Calculated properties

| formula | case | method | remark | average effective coordination number of Sr | mean Sr–ligand bond length [Å] | mean Sr Bader charge [e] | min. V_O–Sr spacing [Å] | average change in bond vectors far from the dopants [Å] |
|---|---|---|---|---|---|---|---|---|
| I41/amd TiO2 (anatase) as a freestanding (101) slab 6 cation layers thick | 2x1 cell, bare film, Sr-doped at 1 Ti sites with 1 O vacancy, cell area 39 Å², dopants in the 2nd cation layer | r2SCAN+rVV10 | not checked against measurements | 6.4 | 2.558 | 1.67 | 0.62 | 0.01 |